Computed values

r2SCAN gives G-phase Zr6Co16Ge7 a density of 8.56 g/cm3, a ΔE vs. competing phases of 37 meV/atom, a cohesive energy of 5.12 eV atom⁻¹ and a DOS at E_F of 0.40 per eV per atom.

r2SCAN+rVV10 gives CdZn3Se4 in I-42m, #121 a density of 5.45 g/cm3, a ΔE vs. competing phases of 7 meV/atom and a cohesive energy of 2.94 eV atom⁻¹.

r2SCAN gives Pt3Tl in Pm-3m, #221 a density of 19.53 g/cm3, a ΔE vs. competing phases of 48 meV/atom, a cohesive energy of 4.81 eV atom⁻¹ and a DOS at E_F of 0.86 per eV per atom.

HSE06 predicts that NdPa2O6 in P-3m1, #164 has a density of 9.46 g/cm3 and a ΔE vs. competing phases of 17 meV/atom.

r2SCAN+rVV10 gives Cs6PbSe4 in P63mc, #186 a density of 4.66 g/cm3, a ΔE vs. competing phases of -22 meV/atom and a cohesive energy of 2.94 eV atom⁻¹.

r2SCAN+rVV10 predicts that fergusonite LaNbO4 in C2/c, #15 has a density of 5.94 g/cm3, a ΔE vs. competing phases of -84 meV/atom and a cohesive energy of 7.20 eV atom⁻¹. In the lab, LaNbO4 (C2/c) shows a density of 5.906 g/cm³ (monoclinic, powder, X-ray density, XRD unit cell).

r2SCAN+rVV10 predicts that K4MgI6 in Im-3m, #229 has a density of 3.23 g/cm3, a ΔE vs. competing phases of 58 meV/atom and a cohesive energy of 2.80 eV atom⁻¹.

r2SCAN+U gives Mg5O2(AsO4)2 in P-1 (no spin) a density of 3.57 g/cm3.

r2SCAN predicts that SrRh2B2 in Fddd, #70 has a density of 6.94 g/cm3, a ΔE vs. competing phases of -38 meV/atom, a cohesive energy of 5.66 eV atom⁻¹ and a DOS at E_F of 0.18 per eV per atom.

r2SCAN+rVV10 gives Sc3BO6 in Pnma, #62 a density of 3.73 g/cm3, a ΔE vs. competing phases of 35 meV/atom and a cohesive energy of 7.17 eV atom⁻¹.

r2SCAN+rVV10 gives La3Sn4 in Cmcm, #63 a density of 6.82 g/cm3, a ΔE vs. competing phases of 2 meV/atom, a cohesive energy of 4.65 eV atom⁻¹ and a DOS at E_F of 0.40 per eV per atom.

r2SCAN predicts that anatase TiO2 has a density of 3.88 g/cm3, a ΔE vs. competing phases of -151 meV/atom and a cohesive energy of 6.78 eV atom⁻¹. Experiment gives it a density of 3.9 g/cm³ (anatase, theoretical density) and a cohesive energy of 6.5625 eV per atom (anatase, 0 K).

r2SCAN predicts that Mg3Pt5 in Cmmm, #65 has a density of 14.19 g/cm3, a ΔE vs. competing phases of 1 meV/atom, a cohesive energy of 4.96 eV atom⁻¹ and a DOS at E_F of 0.49 per eV per atom.

r2SCAN gives Ni3InGe2 in P6/mmm a density of 8.20 g/cm3, a ΔE vs. competing phases of -18 meV/atom, a cohesive energy of 4.29 eV atom⁻¹ and a DOS at E_F of 0.27 per eV per atom.

r2SCAN predicts that CrAl7 in Cmmm has a density of 3.23 g/cm3, a ΔE vs. competing phases of 39 meV/atom, a cohesive energy of 3.64 eV atom⁻¹ and a DOS at E_F of 0.37 per eV per atom. As measured, CrAl7 (orthorhombic) has a density of 3.027 g/cm³ (X-ray).

r2SCAN predicts that La2ZnMnO6 in R-3, #148 has a density of 6.96 g/cm3, a ΔE vs. competing phases of -46 meV/atom and a cohesive energy of 5.86 eV atom⁻¹.

r2SCAN gives SmRu2Si2 in I4/mmm a density of 8.01 g/cm3, a ΔE vs. competing phases of -174 meV/atom and a DOS at E_F of 0.42 per eV per atom.

r2SCAN predicts that In3GaO6 in Ia-3, #206 has a density of 6.91 g/cm3, a ΔE vs. competing phases of 39 meV/atom and a cohesive energy of 4.58 eV atom⁻¹.

r2SCAN gives CaNi3Al2 in P6/mmm, #191 a density of 5.02 g/cm3, a ΔE vs. competing phases of 22 meV/atom, a cohesive energy of 4.34 eV atom⁻¹ and a DOS at E_F of 0.29 per eV per atom.

r2SCAN+rVV10 gives ScPtGe in Pnma, #62 a density of 10.07 g/cm3, a ΔE vs. competing phases of -87 meV/atom, a cohesive energy of 5.95 eV atom⁻¹ and a DOS at E_F of 0.36 per eV per atom.

r2SCAN+U+rVV10 gives Cr2F5 in C2/c, #15 a density of 3.80 g/cm3 and a ΔE vs. competing phases of 20 meV/atom.

r2SCAN+rVV10 gives Sr2GaGeP in P21/m a density of 4.12 g/cm3, a ΔE vs. competing phases of 47 meV/atom and a cohesive energy of 3.78 eV atom⁻¹.

r2SCAN predicts that Co2TiSi in Fm-3m has a density of 6.90 g/cm3, a ΔE vs. competing phases of -98 meV/atom, a cohesive energy of 5.39 eV atom⁻¹ and a DOS at E_F of 0.20 per eV per atom.

vdW-DF3-opt2 predicts that TiTe5 in Cmcm has a density of 6.08 g/cm3, a ΔE vs. competing phases of 9 meV/atom and a DOS at E_F of 0.22 per eV per atom.

r2SCAN predicts that Sc3AlC4 in Cm, #8 has a density of 3.39 g/cm3, a ΔE vs. competing phases of 188 meV/atom, a cohesive energy of 6.16 eV atom⁻¹ and a DOS at E_F of 0.14 per eV per atom.

r2SCAN+U+rVV10 predicts that Na2NiO2 in Cmc21 has a density of 3.96 g/cm3 and a ΔE vs. competing phases of -8 meV/atom.

r2SCAN predicts that Ba3Ru2O9 in R-3c, #167 has a density of 6.26 g/cm3, a ΔE vs. competing phases of -19 meV/atom, a cohesive energy of 5.18 eV atom⁻¹ and a DOS at E_F of 0.48 per eV per atom.

r2SCAN predicts that LuMnSi in Pnma, #62 has a density of 8.00 g/cm3, a ΔE vs. competing phases of -31 meV/atom, a cohesive energy of 4.73 eV atom⁻¹ and a DOS at E_F of 0.69 per eV per atom.

r2SCAN gives Cu3Au-type TiIr3 a density of 18.17 g/cm3, a ΔE vs. competing phases of -109 meV/atom, a cohesive energy of 7.27 eV atom⁻¹ and a DOS at E_F of 0.67 per eV per atom.

r2SCAN+rVV10 predicts that HgCd2Te3 in Cmc21, #36 has a density of 6.45 g/cm3, a ΔE vs. competing phases of 8 meV/atom and a cohesive energy of 2.21 eV atom⁻¹.

r2SCAN predicts that Zn5TeSe4 in I-4m2 has a density of 5.37 g/cm3, a ΔE vs. competing phases of 15 meV/atom and a cohesive energy of 2.75 eV atom⁻¹.

r2SCAN gives Ca2Au6Si3 in R-3c, #167 a density of 10.80 g/cm3, a ΔE vs. competing phases of 52 meV/atom, a cohesive energy of 3.96 eV atom⁻¹ and a DOS at E_F of 0.39 per eV per atom.